DFT results

formula, symmetry, functional, bulk resistivity times mean free path along the axis where the product is largest [×10⁻¹⁶ Ω m²]
Cu2Sr6N, #14, DFT (r2SCAN), 42.1